Calculated properties

amorphous indium gallium oxide with an atomic In:Ga ratio of 1:5, O atom (bonded to 1 In and 2 Ga at 1.83 to 2.12 Å), quenched structure 1, no defects; LAK on r2SCAN geometries (remark: such values missed their lab check; a learned potential made the glass); C_Q (e²qQ/h) of ¹⁷O: 5.03 MHz
amorphous Ga-Zn oxide (Ga:Zn = 5:1), O atom (bonded to 1 Ga and 2 Zn; 3.15 Å from the defect) at an O vacancy holding two H (charge +2; as one H on metal and a hydroxyl; the missing O was bonded to 3 Ga; nearest metals Ga at 1.8 Å, Ga at 1.9 Å, Ga at 2.2 Å, Ga at 3.4 Å and Ga at 3.7 Å); r2SCAN (remark: such values missed their lab check; a learned potential made the glass); C_Q (e²qQ/h) of ¹⁷O: 4.81 MHz; quadrupolar asymmetry: 0.77